First-principles data

Compound & Space group & System & Method & Remark & Result \\
\hline
KNa7Ni2O6 & C2/m & - & PBE+U & - & largest spin moment on one atom 1.630 μB \\
BaSnHf2O6 & P4/mmm & - & DFT (LDA) & - & calculated smallest direct gap 3.164 eV \\
CoNi₂Si₆ & Immm, #71 & uniaxial strain ∥ [100]: +3%, transverse dimensions constant & DFT-PBEsol & - & density of states within about 0.2 eV of the Fermi level 0.172 states/eV per atom; uniaxial stress, positive in tension 8.144 GPa \\
SrNbO₂Se & P4/mmm, #123 & - & MACE-MPA-0 (machine-learned potential) & - & volume 17.7 Å³ per atom \\
Ga₃AlP₃Sb & P3m1, #156 & (10-10) in-plane biaxial strain of +1.5% & GFN1-xTB (tight binding) & - & volume 23.8 Å³ per atom \\
GaAlP2 & P3m1 & - & PET-MAD-S 1.6 (machine-learned potential) & - & volume 20.4 Å³ per atom \\
WReSe₄ & P-6m2, #187 & - & DFT-r2SCAN & doubtful: it includes the strain energy of another functional's geometry & energy of formation -0.34 eV per atom \\
Pb₃Si₅ & Amm2, #38 & - & AM05 & - & calculated band gap 0.00 eV \\
AlIn₃P₄ & P-43m, #215 & under uniaxial strain of +2% in the [110] direction & PET-OMat-S (machine-learned potential) & - & volume 25.1 Å³ per atom \\
LuScTi2O7 & C2/m & - & DFT-PBE & doubtful & mean electron mass 3.92 electron masses \\
CsYTi₂O₆ & P4/mmm, #123 & - & MACE-MPA-0 (machine-learned potential) & - & volume 12.4 Å³ per atom \\
Sr₂CuO₄ & I4/mmm, #139 & under uniaxial strain of +3% in the [001] direction & DFT (LDA) & - & energy relative to the unstrained cell 6.800 meV/atom; uniaxial stress, positive in tension 5.690 GPa \\
β-lithium sulphate & P2₁/c, #14 & under uniaxial strain of -0.75% in the [010] direction & DFT-r2SCAN & doubtful & hole mass (harmonic mean over directions) 6.328 m_e \\
FeCoF₄ & Cmmm, #65 & - & revPBE & - & net moment 0.23 μB per atom \\
YInN₂ & R-3m, #166 & - & DFT-PBEsol & - & mean electron mass 0.17 electron masses \\
InGa₂PAs₂ & P3m1, #156 & - & DFT-PBEsol & - & energy of formation -0.26 eV per atom \\